RPBE//r2SCAN+rVV10 gives the etch step (*Ge)GeBr3 → *GeBr + GeBr2(g) (GeBr2 leaving; once the site has reacted with 2 Br2) on bromine-passivated Ge(100)-2×1 surface with one bromine atom on each dimer atom (1.28 nm² surface cell) (remark: r2SCAN+rVV10 missed its lab check on desorption; includes the strain of a crowded layer; may include the relief of strain in an etched pit; other bonds change too) a desorption energy of the gaseous product of -0.12 eV.

rev-vdW-DF2//r2SCAN+rVV10 predicts that the etch step (*O)3SiF + HF(g) + NH3(g) → (*O)2SiF2 + *OH + NH3(g) (HF breaking the Si-O back bond, with NH3 as the proton's relay) on low-cristobalite SiO₂(101) with 4.9 NH₂ per square nanometre (1.63 nm² surface cell) (remark: not checked against measurements; a better way to the gas may need less; the surface is metastable, as it has a lower form) has a desorption energy of the gaseous product of 0.39 eV.